DFT results

1. (10-10) 2H-aluminum phosphide surface, 6.7 Å film: DFT-PBEsol electron affinity 4.0 eV
2. chloromagnesite (magnesium chloride), nanosheet, 3 layers: HSE06@PBE electron affinity 1.9 eV
3. 1T-hafnium disulfide [P-3m1, no. 164], nanosheet, 5 layers: DFT-PBEsol electron affinity 5.4 eV
4. (110) chalcopyrite cadmium germanium arsenide surface, 4.2 Å film: DFT-PBE electron affinity 4.3 eV
5. Ga2TeSe [R3m, no. 160], nanosheet, 1 layer: HSE06@PBE (remark: doubtful) electron affinity 3.5 eV
6. disilicon dinitride oxide (Si2N2O) [Cmc21, no. 36], (010) surface, 11.0 Å film: DFT-PBEsol electron affinity 3.5 eV
7. (11-20) AlGaNP surface [P3m1, no. 156], 10.6 Å film: DFT (LDA) electron affinity 4.9 eV
8. Ca2NF [R-3m], (11-20) surface, 7.1 Å film: HSE06@PBE electron affinity 1.8 eV
9. matlockite-type bismuth oxybromide, nanosheet, 2 layers: PBEsol+D3 electron affinity 4.9 eV
10. (11-20) AgLi3PCl surface [R3m, no. 160], 10.6 Å film: DFT-PBEsol electron affinity 2.9 eV
11. AsPTe3 [C2/m, no. 12], nanosheet, 3 layers: optB86b-vdW electron affinity 4.3 eV
12. (11-20) GaAl2NP2 surface [P3m1, no. 156], 3.6 Å film: MS2 electron affinity 3.7 eV
13. Bi2Br3I3, nanosheet: DFT-PBE (remark: doubtful) electron affinity 4.1 eV
14. (11-20) B2NP surface [R3m, no. 160], 7.3 Å film: optB88-vdW electron affinity 4.8 eV
15. (11-20) Al2GaSrAs surface [P3m1, no. 156], 8.5 Å film: DFT-r2SCAN electron affinity 3.2 eV
16. (100) CsO3Cl surface [Pmn21, no. 31], 9.8 Å film: HSE06@PBE electron affinity 0.8 eV